Relaxed structures from a DFT study of an ordered monolayer of the thiol C12H23F3S (R-SH → RS* + H*, R = 12,12,12-trifluorododecyl, H* on a surface anion) on bare monoclinic ZrO2(-111)

They can include metastable forms, forms that only their symmetry keeps from distorting, and reference structures, such as a clean host or a free molecule. Many lattices were held, and may come from another functional. Learned potentials proposed many of the starting structures, and made any amorphous part.

A slab (24 C, 6 F, 46 H, 24 O, 2 S and 12 Zr atoms), relaxed in rev-vdW-DF2 with the first 12 atoms held:
114
Lattice="6.3199 3.705 0 -5.6504 3.705 0 0 0 48" pbc="T T F"
O -3.968 3.232 1
O 5.032 4.147 1.446
O -1.214 4.237 1.537
Zr -2.443 2.347 1.899
O 2.582 4.364 1.926
O 1.8 2.027 2.142
Zr 3.832 2.599 2.155
Zr 0.589 0.353 2.428
Zr 0.657 3.833 2.431
O 0.226 5.848 2.948
O -0.562 2.257 3.149
O -3.377 3.098 3.498
O 3.76 2.932 4.147
O 1.038 3.912 4.53
O 0.244 0.304 4.753
Zr -0.106 5.775 5.061
Zr -0.276 2.297 5.348
O -1.387 4.165 5.295
Zr -3.361 3.56 5.513
O -2.242 1.718 5.563
Zr 2.792 3.85 5.772
O 1.81 1.861 6.085
O 1.643 5.69 6.328
O 4.572 2.992 6.653
O -0.275 2.622 7.414
O -3.058 3.601 7.72
O 2.43 3.728 7.867
Zr 1.488 1.731 8.253
Zr 2.016 5.716 8.516
Zr 4.518 3.292 8.633
O -5.414 3.83 8.728
O 0.053 5.147 8.767
Zr -1.278 3.577 9.042
O -2.335 1.568 9.228
O -2.363 5.463 9.331
O 0.522 2.619 9.901
H 0.943 3.079 10.655
S 2.001 5.408 11.34
H -3.07 2.348 11.606
H -3.555 4.814 11.64
S -1.486 3.561 11.659
H 3.495 2.171 11.798
C -2.585 4.926 12.154
H 5.059 3.568 12.332
H 0.288 0.671 12.577
C 1.038 5.904 12.834
C 5.977 3.553 12.949
H 0.319 5.08 12.968
H 1.109 2.531 13.569
H 1.788 5.821 13.638
H 2.633 3.406 13.68
C -2.782 4.973 13.659
H -3.307 4.063 14.003
C 2.098 2.518 14.067
H -1.798 4.957 14.163
H 3.876 5.051 14.294
H -0.932 2.234 14.395
C 5.63 3.777 14.439
C -1.459 1.351 14.798
H -0.589 6.608 14.81
H -5.391 3.769 15.011
H 0.188 3.933 15.494
C 1.921 2.643 15.573
H 1.726 4.791 15.583
H 1.381 1.759 15.961
C 1.184 3.913 15.979
H 2.916 2.622 16.062
C -1.652 1.502 16.317
H -3.41 2.776 16.287
H -1.885 3.658 16.339
C -2.402 2.769 16.747
H 4.137 4.319 16.71
H -0.658 1.491 16.807
C 1.03 4.056 17.485
H -0.722 5.328 17.471
H 0.808 6.209 17.488
H 0.502 3.171 17.889
C 0.295 5.324 17.91
H 2.034 4.042 17.955
C -2.542 2.921 18.268
H -4.309 4.181 18.254
H -2.789 5.075 18.275
H -3.056 2.032 18.682
H -1.536 2.925 18.729
C -3.295 4.187 18.699
C 0.209 5.444 19.426
H 4.102 2.999 19.52
H 5.625 3.889 19.525
H -0.288 4.545 19.835
H 1.232 5.429 19.847
C -0.518 6.688 19.926
H 0.484 1.917 20.212
H 2.011 2.802 20.244
C -3.406 4.347 20.218
H -3.911 3.462 20.649
C 1.499 1.912 20.651
H -2.394 4.354 20.661
C 5.089 3.044 21.453
H -1.446 1.498 21.609
H 3.343 4.33 21.584
H -1.056 5.846 21.845
H 0.466 6.717 21.854
C 4.374 4.29 21.959
C 1.409 2.011 22.177
F -0.583 3.368 22.208
F 1.331 4.41 22.319
H 0.878 1.145 22.598
H 2.41 2.008 22.632
C 0.706 3.243 22.696
C 4.302 4.375 23.467
F -2.654 1.803 23.881
F 0.615 3.266 24.044
F 3.636 3.313 24.022
F -0.777 0.672 24.051

A slab (24 C, 6 F, 46 H, 24 O, 2 S and 12 Zr atoms), relaxed in rev-vdW-DF2 with the first 12 atoms held:
114
Lattice="6.3199 3.705 0 -5.6504 3.705 0 0 0 48" pbc="T T F"
O -3.968 3.232 1
O 5.032 4.147 1.446
O -1.214 4.237 1.537
Zr -2.443 2.347 1.899
O 2.582 4.364 1.926
O 1.8 2.027 2.142
Zr 3.832 2.599 2.155
Zr 0.589 0.353 2.428
Zr 0.657 3.833 2.431
O 0.226 5.848 2.948
O -0.562 2.257 3.149
O -3.377 3.098 3.498
O 3.77 2.97 4.143
O 1.045 3.915 4.524
O 0.246 0.309 4.754
Zr -0.11 5.778 5.073
O -1.402 4.17 5.225
Zr -0.27 2.308 5.323
Zr -3.364 3.568 5.51
O -2.22 1.727 5.606
Zr 2.802 3.859 5.775
O 1.81 1.879 6.085
O 1.658 5.685 6.319
O 4.52 2.93 6.666
O -0.225 2.791 7.367
O -3.01 3.623 7.702
O 2.461 3.772 7.907
Zr 1.518 1.775 8.235
O 0.204 0.178 8.332
Zr 2.036 5.76 8.523
Zr 4.54 3.323 8.664
O 0.095 5.148 8.785
Zr -1.258 3.587 8.96
O -2.315 1.626 9.289
O -2.341 5.465 9.323
O 0.436 2.554 9.914
H 0.291 1.762 10.505
S 1.223 6.982 10.942
H -0.025 4.787 11.461
H 3.903 2.674 11.798
S -1.135 4.058 11.793
H 2.488 1.608 11.889
C -2.158 5.491 12.306
C 1.422 6.84 12.77
H 0.424 1.546 12.981
H -3.823 3.162 13.024
H 5.277 4.294 13.001
H 1.025 5.876 13.132
C -0.004 0.61 13.383
H 1.645 3.162 13.803
H 3.126 4.118 13.758
C -2.186 5.684 13.818
C 2.667 3.223 14.221
H -1.152 5.767 14.201
H -2.618 4.788 14.301
C -0.04 0.701 14.91
H -1.838 1.897 14.921
H -0.355 2.839 14.897
H 0.99 0.739 15.317
H 5.818 3.497 15.34
C -0.819 1.944 15.353
C 2.591 3.409 15.737
H 0.8 4.624 15.738
H 2.299 5.554 15.719
H 2.121 2.516 16.192
H 3.617 3.451 16.153
C 1.822 4.66 16.164
H -2.715 3.358 16.782
H -1.217 4.287 16.763
C -0.926 2.145 16.864
C -1.704 3.41 17.231
H -1.41 1.264 17.327
H 0.089 2.194 17.305
H -4.862 3.266 17.706
C 1.737 4.823 17.682
H -0.047 6.051 17.715
H 1.258 3.926 18.119
H 2.761 4.848 18.103
C 0.978 6.072 18.135
H 3.535 2.087 18.622
H -3.619 4.869 18.637
C -1.834 3.647 18.736
C -2.609 4.918 19.089
H -2.327 2.774 19.205
H -0.824 3.698 19.188
H -0.028 0.941 19.725
H 4.782 3.736 19.738
C 0.906 6.202 19.656
C 5.813 3.741 20.144
H 0.425 5.302 20.08
H 1.932 6.209 20.07
H 1.147 2.69 20.536
H 2.665 3.591 20.541
C -2.73 5.142 20.595
C 2.161 2.71 20.977
H -1.72 5.176 21.041
H -3.226 4.268 21.059
C 5.761 3.847 21.671
H 3.998 5.119 21.739
H -0.799 2.304 21.753
C -1.294 1.398 22.128
H -5.185 3.841 22.079
H -0.378 6.657 22.09
C 2.072 2.849 22.498
F 0.071 4.184 22.498
F 1.981 5.245 22.559
H 1.548 1.99 22.938
H 3.074 2.864 22.948
C 1.364 4.088 22.982
C -1.394 1.546 23.63
F -2.061 2.684 23.979
F -0.168 1.601 24.24
F 4.273 4.202 24.225
F 1.28 4.16 24.329

A slab (24 C, 6 F, 46 H, 24 O, 2 S and 12 Zr atoms), relaxed in rev-vdW-DF2 with the first 12 atoms held:
114
Lattice="6.3199 3.705 0 -5.6504 3.705 0 0 0 48" pbc="T T F"
O -3.968 3.232 1
O 5.032 4.147 1.446
O -1.214 4.237 1.537
Zr -2.443 2.347 1.899
O 2.582 4.364 1.926
O 1.8 2.027 2.142
Zr 3.832 2.599 2.155
Zr 0.589 0.353 2.428
Zr 0.657 3.833 2.431
O 0.226 5.848 2.948
O -0.562 2.257 3.149
O -3.377 3.098 3.498
O 3.772 2.988 4.145
O 1.054 3.917 4.524
O 0.249 0.317 4.749
Zr -0.114 5.78 5.079
O -1.409 4.172 5.177
Zr -0.267 2.313 5.305
Zr -3.367 3.587 5.507
O -2.206 1.734 5.648
Zr 2.809 3.854 5.793
O 1.795 1.895 6.112
O 1.658 5.691 6.321
O 4.506 2.887 6.677
O -0.176 2.93 7.332
O -3.007 3.659 7.65
O 2.48 3.803 7.946
O 0.181 0.248 8.277
Zr 1.531 1.801 8.289
Zr 2.066 5.815 8.5
Zr 4.554 3.368 8.699
Zr -1.238 3.628 8.86
O 0.158 5.255 8.945
O -2.248 1.697 9.234
O -2.298 5.454 9.272
O 0.38 2.718 9.942
H 0.33 1.929 10.544
S -4.403 3.664 10.756
H 0.516 5.091 11.436
S 4.666 3.203 11.618
H -1.148 4.499 11.637
H 3.344 2.938 11.846
C -0.405 5.217 12.023
H -2.059 2.267 12.353
C -3.698 3.679 12.445
H -3.019 4.544 12.537
H 2.677 5.243 12.585
C -3.017 2.396 12.89
H -4.56 3.893 13.103
H 1.453 3.57 13.279
H -0.139 2.831 13.454
C -0.155 5.008 13.514
C 0.496 3.655 13.831
H 0.494 5.821 13.887
H -1.106 5.102 14.072
H -1.154 0.947 14.383
C -2.798 2.349 14.405
H 3.587 3.899 14.505
H -2.191 3.215 14.727
C 4.18 4.758 14.872
H 2.544 6.174 14.913
H 2.42 2.1 15.214
H 0.846 1.311 15.329
C 0.748 3.478 15.331
C 1.434 2.164 15.716
H 1.356 4.326 15.699
H -0.217 3.552 15.87
H 0.37 6.987 16.312
C 4.343 4.643 16.385
H -1.198 6.189 16.387
H -1.396 1.799 16.768
C 5.025 3.339 16.794
H 3.351 4.712 16.873
C 1.616 2.016 17.229
H -2.325 4.386 17.214
H -3.882 3.558 17.264
H 2.181 2.886 17.615
H 0.622 2.07 17.717
C -3.335 4.432 17.667
H -0.291 4.71 18.239
H 1.257 5.556 18.202
C 5.188 3.161 18.302
H 5.742 4.023 18.72
C 0.255 5.569 18.675
H 4.192 3.183 18.786
C -3.224 4.312 19.189
H -3.035 2.154 19.271
H -1.493 3.008 19.258
H -4.238 4.351 19.63
H -2.697 5.197 19.589
C -2.518 3.045 19.677
H 0.6 3.213 20.134
H 2.138 4.077 20.114
C 0.397 5.372 20.182
C 1.128 4.082 20.564
H -0.605 5.373 20.647
H 0.927 6.238 20.621
C -2.451 2.949 21.205
H -0.714 1.641 21.272
H 4.066 4.487 21.295
H -3.47 2.981 21.624
H -1.938 3.836 21.611
C -1.74 1.68 21.666
F 1.304 1.547 22.132
F 3.219 2.6 22.073
C 1.225 3.944 22.083
H 0.225 3.935 22.538
H 1.756 4.799 22.52
C 1.928 2.699 22.56
C -1.633 1.53 23.168
F 5.343 4.089 23.51
F -0.965 2.569 23.76
F 3.464 5.194 23.787
F 2.013 2.622 23.907

A slab (24 C, 6 F, 46 H, 24 O, 2 S and 12 Zr atoms), relaxed in rev-vdW-DF2 with the first 12 atoms held:
114
Lattice="6.3199 3.705 0 -5.6504 3.705 0 0 0 48" pbc="T T F"
O -3.968 3.232 1
O 5.032 4.147 1.446
O -1.214 4.237 1.537
Zr -2.443 2.347 1.899
O 2.582 4.364 1.926
O 1.8 2.027 2.142
Zr 3.832 2.599 2.155
Zr 0.589 0.353 2.428
Zr 0.657 3.833 2.431
O 0.226 5.848 2.948
O -0.562 2.257 3.149
O -3.377 3.098 3.498
O 3.766 2.95 4.154
O 1.052 3.925 4.536
O 0.24 0.3 4.758
Zr -0.115 5.776 5.073
O -1.404 4.166 5.226
Zr -0.279 2.309 5.328
Zr -3.364 3.571 5.502
O -2.237 1.717 5.593
Zr 2.81 3.834 5.803
O 1.788 1.871 6.078
O 1.644 5.687 6.358
O 4.556 2.917 6.695
O -0.241 2.766 7.367
O -3.063 3.659 7.662
O 2.403 3.718 7.909
Zr 1.476 1.764 8.251
Zr 2.049 5.75 8.465
O 0.244 0.148 8.708
Zr 4.528 3.284 8.728
O -2.263 1.585 8.972
Zr -1.299 3.613 8.97
O 0.139 5.155 8.989
O -2.378 5.44 9.308
O 0.391 2.601 9.952
H 0.106 1.904 10.574
S -2.724 2.922 11.089
H 2.198 4.307 11.345
S 4.427 3.424 11.628
H 4.502 4.833 11.604
H 2.188 2.58 11.727
C 2.631 3.542 12.008
H 0.845 1.069 12.515
H -2.335 4.807 12.6
C -2.856 3.84 12.662
H 1.475 6.75 12.838
C -4.308 3.974 13.098
H 0.438 4.84 13.24
H -2.303 3.233 13.401
C 2.391 3.905 13.473
H 0.372 3.105 13.551
H 2.906 4.857 13.7
C 0.903 4.032 13.838
H 2.868 3.144 14.119
H -0.787 1.434 14.451
C -4.477 4.237 14.59
H 5.509 3.394 14.664
H 1.697 1.459 14.885
C -0.293 0.607 14.998
H -3.98 3.422 15.154
H -1.266 5.227 15.221
C 0.693 4.3 15.335
H -1.307 3.479 15.454
H 1.22 5.231 15.618
C -0.775 4.397 15.766
H 1.185 3.494 15.916
H -2.447 1.718 16.356
C -0.497 0.793 16.496
H 3.829 3.668 16.523
H 0.026 1.707 16.837
C 4.351 4.575 16.884
H 0.655 7.365 17.039
H 2.737 1.833 17.228
C -0.96 4.592 17.276
H -2.968 3.781 17.372
H -0.425 5.505 17.6
C -2.424 4.677 17.725
H -0.468 3.754 17.81
H 2.196 5.682 18.271
H 2.123 3.923 18.387
C 4.132 4.722 18.385
H -1.655 1.916 18.751
C 2.659 4.81 18.774
H 4.599 3.864 18.908
C -2.586 4.802 19.243
H 1.129 2.078 19.259
H -4.608 4.024 19.341
H -2.03 5.688 19.603
C 1.61 1.192 19.717
H -2.105 3.934 19.732
H 0.529 5.909 20.221
H 0.43 4.148 20.302
C 2.455 4.915 20.281
C 0.988 5.019 20.691
H 3.008 5.791 20.67
H 2.91 4.036 20.774
C 1.479 1.268 21.242
H -0.572 0.537 21.334
H -0.442 2.299 21.302
H 2.059 2.125 21.623
C 0.026 1.385 21.697
H -3.711 4.08 21.697
F 4.446 2.619 22.199
C 0.858 5.097 22.211
F -1.337 4.141 22.302
H 1.405 5.962 22.606
H 1.293 4.206 22.685
C -0.56 5.206 22.703
C -0.149 1.424 23.201
F -1.463 1.528 23.551
F 0.341 0.304 23.82
F 0.508 2.475 23.786
F -0.652 5.276 24.05

A slab (12 C, 3 F, 23 H, 24 O, 1 S and 12 Zr atoms), relaxed in rev-vdW-DF2 with the first 12 atoms held:
75
Lattice="6.3199 3.705 0 -5.6504 3.705 0 0 0 48" pbc="T T F"
O -3.968 3.232 1
O 5.032 4.147 1.446
O -1.214 4.237 1.537
Zr -2.443 2.347 1.899
O 2.582 4.364 1.926
O 1.8 2.027 2.142
Zr 3.832 2.599 2.155
Zr 0.589 0.353 2.428
Zr 0.657 3.833 2.431
O 0.226 5.848 2.948
O -0.562 2.257 3.149
O -3.377 3.098 3.498
O 3.766 2.963 4.145
O 1.051 3.915 4.526
O 0.243 0.314 4.754
Zr -0.098 5.773 5.056
O -1.399 4.166 5.213
Zr -0.279 2.315 5.343
Zr -3.367 3.575 5.512
O -2.223 1.718 5.614
Zr 2.793 3.856 5.787
O 1.788 1.88 6.103
O 1.654 5.695 6.32
O 4.535 2.896 6.658
O -0.226 2.821 7.396
O -2.997 3.664 7.67
O 2.443 3.753 7.906
Zr 1.506 1.784 8.266
O 0.251 0.175 8.493
Zr 2.088 5.767 8.537
Zr 4.57 3.28 8.622
O -2.15 1.558 9.018
Zr -1.308 3.59 9.002
O 0.151 5.19 9.026
O -2.347 5.483 9.367
O 0.405 2.619 9.984
H 0.922 3.201 10.573
S -3.315 2.839 10.897
H 5.754 3.785 10.873
H 1.404 1.26 11.642
H 3.393 3.704 11.883
C -4.373 3.915 11.94
C 0.478 7.205 11.877
H 0.4 6.104 11.953
H -1.129 1.547 12.73
C 3.813 3.593 12.903
H 1.027 3.811 12.874
C 5.233 4.164 12.92
H -3.992 3.809 12.971
H 3.849 2.504 13.108
H 2.851 5.361 13.667
C 1.453 3.727 13.896
H 5.671 4.031 13.926
C 2.879 4.279 13.898
H -1.354 3.921 13.956
H 1.471 2.642 14.125
H 0.487 5.522 14.617
H 3.302 4.195 14.919
C 0.536 4.449 14.883
C -0.882 3.879 14.959
H -0.836 2.806 15.227
H -3.673 3.97 15.184
H -1.857 5.679 15.667
H 0.992 4.418 15.893
C -1.756 4.62 15.973
C -3.144 4.001 16.154
F -0.462 0.385 16.32
H -3.041 2.955 16.492
H 1.492 2.114 16.811
H -1.238 4.636 16.951
C 1.67 1.084 17.165
C 0.322 0.477 17.448
F 1.08 6.619 17.956
H -3.456 4.861 18.133
F -0.395 1.217 18.35

A slab (12 C, 3 F, 23 H, 24 O, 1 S and 12 Zr atoms), relaxed in rev-vdW-DF2 with the first 12 atoms held:
75
Lattice="6.3199 3.705 0 -5.6504 3.705 0 0 0 48" pbc="T T F"
O -3.968 3.232 1
O 5.032 4.147 1.446
O -1.214 4.237 1.537
Zr -2.443 2.347 1.899
O 2.582 4.364 1.926
O 1.8 2.027 2.142
Zr 3.832 2.599 2.155
Zr 0.589 0.353 2.428
Zr 0.657 3.833 2.431
O 0.226 5.848 2.948
O -0.562 2.257 3.149
O -3.377 3.098 3.498
O 3.766 2.973 4.145
O 1.049 3.909 4.522
O 0.245 0.319 4.752
Zr -0.101 5.773 5.058
O -1.401 4.168 5.211
Zr -0.273 2.314 5.327
Zr -3.369 3.573 5.513
O -2.215 1.724 5.625
Zr 2.794 3.863 5.785
O 1.791 1.883 6.112
O 1.653 5.692 6.298
O 4.534 2.907 6.661
O -0.207 2.855 7.385
O -2.992 3.655 7.678
O 2.467 3.768 7.918
Zr 1.531 1.783 8.275
O 0.246 0.197 8.461
Zr 4.569 3.305 8.626
Zr 2.092 5.774 8.561
Zr -1.264 3.591 8.954
O 0.134 5.217 8.977
O -2.141 1.598 9.102
O -2.335 5.47 9.366
O 0.428 2.639 9.972
H 0.956 3.153 10.615
H -0.066 0.417 10.85
S -3.735 2.728 10.993
H 3.91 3.463 11.592
C -5.229 3.555 11.662
H -0.028 5.402 11.665
C 0.107 6.288 12.313
H 0.749 0.605 12.394
H 1.585 3.024 12.534
C 4.4 3.243 12.565
H 4.544 4.233 13.037
H -2.283 5.088 12.991
H 0.532 5.908 13.26
C 3.452 2.402 13.418
H -0.697 2.681 13.438
C 2.059 3.019 13.537
H 2.148 4.085 13.823
H 1.163 1.209 14.313
H 3.885 2.279 14.431
H -3.077 2.552 14.417
C 1.139 2.297 14.52
C -0.305 2.793 14.47
H -0.326 3.877 14.684
H -1.271 0.995 15.205
C -1.235 2.074 15.447
C -2.653 2.642 15.438
H 0.886 6.059 15.369
H 1.536 2.416 15.547
H -2.608 3.725 15.659
H 2.71 4.579 16.262
C 2.738 5.668 16.447
C 1.324 6.244 16.365
H -0.821 2.149 16.47
H -4.984 3.631 16.518
F -0.916 6.145 17.17
F 0.284 4.309 17.321
C 0.362 5.678 17.376
H -3.182 2.099 17.467
F 0.697 6 18.659
